Computed values

RPBE//rev-vdW-DF2 predicts that SiCl2I2* → SiClI2* + Cl* on the Si/Ti-terminated C54-TiSi2(131) surface (lattice parameters a < b < c) (remark: an adsorbate has partly split; it probably has a faster way to split) has a barrier height from the adsorbed reactant to the transition state of 0.02 eV.

rev-vdW-DF2 predicts that the reaction CHNH* → CH* + NH* on Ru(10-15) (remark: this method missed its lab check) has a barrier height from the adsorbed reactant to the transition state of 0.85 eV.